PET-OMat-S (machine-learned potential) predicts that a (100) slab of AlFe2B2 MAB phase (7.2 Å film) has a surface energy per unit area of 2.8 J m⁻². DFT (PBEsol) predicts that CdMg2C3N6 (space group C2/m, no. 12) has a directionally averaged hole effective mass (harmonic mean) of 1.022 m0, a polycrystalline shear modulus in the Voigt-Reuss-Hill approximation of 27.92 GPa, a Young's modulus (Voigt–Reuss–Hill average) of 76.69 GPa, a highest zone-center phonon frequency of the computed cell of 2107 cm-1, a formation energy referenced to the R-3m phases of MgCN2 and CdCN2 of 4.308 meV atom⁻¹ and a Hill-averaged Poisson ratio of 0.373. GFN1-xTB (tight binding) gives a neutral Si vacancy (site 3 of 6) in MoSi3C4 (space group Cm, no. 8) (32-atom cell) a mean density of states in a window of roughly ±0.4 eV centred on EF of 0.365 states/eV per atom. DFT-LDA gives a (0001) film of FeCo2 (about 12 Å thick ({111} on the underlying cubic axes), with Pd for the outermost Co) a mean density of states in a window of roughly ±0.2 eV centred on EF of 0.923 states/eV per atom, a spin polarization near the Fermi level of -49.85 % and a maximum site-projected spin moment of 2.604 Bohr magnetons. MACE-MPA-0 (machine-learned potential) gives the (11-20) surface of wurtzite AlN (space group P63mc) (7.8 Å film) a surface energy per unit area of 2.1 J m⁻². MACE-MPA-0 (machine-learned potential) gives a neutral V-on-Al antisite in AlVN2H (space group P-6m2) (under +2% of biaxial strain in the (0001) plane (on the ordered crystal's own axes), 35-atom cell, from the pure elements) a defect formation enthalpy ΔHf of -0.3 eV. DFT-LDA gives a neutral Cu vacancy (site 2 of 2) in AlInCu2Se4 (space group I-4, no. 82) (32-atom cell, from the pure elements) (remark: doubtful: it includes the strain energy of another functional's geometry) a defect formation enthalpy ΔHf of 0.7 eV. r2SCAN meta-GGA predicts that TaLuO4 (space group I41/amd, no. 141) has an E_f of -3.4 eV/atom.